Computed values

Within ωB97M-V/C-PCM//B3LYP-D4, Si(OH)3–CH3 + HF2⁻(aq) (Si–C cleavage, low-k SiCOH cluster model) (no additional explicit H2O molecules, 1 mol/L etchant, associative route) (remark: this method missed its lab check; with so few waters the separated reactants lie too high, so the etchant seems too reactive) is found to have a Gibbs energy of the reactant complex relative to the separated reactants (25 °C) of -4.5 kJ/mol, a Gibbs energy of the first transition state relative to the separated reactants (Si-F forms, 25 °C) of 57.5 kJ/mol, a Gibbs energy of the intermediate relative to the separated reactants (adduct, 25 °C) of 29.0 kJ/mol, a Gibbs energy of the second transition state relative to the separated reactants (Si-C breaks and H transfer, 25 °C) of 141.4 kJ/mol and a Gibbs energy of the product complex relative to the separated reactants (25 °C) of -108.5 kJ/mol.
the attack of OH⁻, accompanied by N(CH3)4⁺, that cleaves the Ge–Si bond of GeH(SiH3)2-SiH3 (a molecular model of SiGe) in water (3 additional explicit water molecules, 1 M preassociated etchant, direct pathway without adduct formation) was studied in PBE0-D3(BJ)/SMD//B3LYP-D4 (remark: this method missed its lab check), where its Gibbs energy of the reactant complex relative to the separated reactants (25 °C) equals 28.8 kJ/mol, its Gibbs energy of the first transition state relative to the separated reactants (Ge-O forms, Ge-Si breaks and H transfer, 25 °C) equals 111.0 kJ/mol, its Gibbs energy of the intermediate relative to the separated reactants (with the bond broken and a new group on the center, 25 °C) equals 111.1 kJ/mol, its Gibbs energy of the second transition state relative to the separated reactants (H transfer, 25 °C) equals 115.9 kJ/mol and its Gibbs energy of the product complex relative to the separated reactants (25 °C) equals 43.2 kJ/mol.
the aqueous cleavage of the Si-C bond of Si(OH)2F-CH2SiH3 (a cluster model of SiC or SiCO) by HF with H3O⁺ (3 further explicit waters, etchant at 1 mol/L, its parts already together, associative path) was studied in ωB97M-V/SMD//B3LYP-D4 (remark: this method missed its lab check), where its Gibbs energy of the reactant complex relative to the separated reactants (25 °C) equals 28.7 kJ/mol, its Gibbs energy of the first transition state relative to the separated reactants (Si-F forms and H transfer, 25 °C) equals 56.7 kJ/mol, its Gibbs energy of the intermediate relative to the separated reactants (adduct, 25 °C) equals 38.4 kJ/mol, its Gibbs energy of the second transition state relative to the separated reactants (Si-C breaks and H transfer, 25 °C) equals 149.2 kJ/mol and its Gibbs energy of the product complex relative to the separated reactants (25 °C) equals -68.7 kJ/mol.
HCl-induced Ge–N bond rupture in the oxidized germanium nitride surface model GeF3-NH2 under aqueous conditions (associative route in 1 M pre-associated etchant with 3 extra explicit solvent waters) was studied in ωB97M-V/SMD//B3LYP-D4 (remark: this method missed its lab check), where its Gibbs energy of the reactant complex relative to the separated reactants (25 °C) equals 28.0 kJ/mol, its Gibbs energy of the first intermediate relative to the separated reactants (adduct, 25 °C) equals -19.5 kJ/mol, its Gibbs energy of the second intermediate relative to the separated reactants (adduct, 25 °C) equals -46.3 kJ/mol, its Gibbs energy of the third transition state relative to the separated reactants (Ge-O forms, 25 °C) equals -43.0 kJ/mol, its Gibbs energy of the third intermediate relative to the separated reactants (adduct, 25 °C) equals -90.9 kJ/mol and its Gibbs energy of the fourth transition state relative to the separated reactants (Ge-N breaks and 3 H transfers, 25 °C) equals -5.1 kJ/mol.